crystal, system, functional, remark, axial ¹⁸¹Ta hyperfine coupling b (A∥ = a + 2b) [MHz]
m-hafnium(IV) oxide, "Ta-Sc pair (TaHf–ScHf), charge +1, spin 1/2, about C1 symmetry, nucleus: Ta with 7 O at 1.94 to 2.23 Å, part of the defect, 5.35 Å from the atom with the most spin", DD-PBE0 on HSE06 geometries, transition-metal guests' couplings missed their lab check; the isotropic part lacks core polarization, 0.04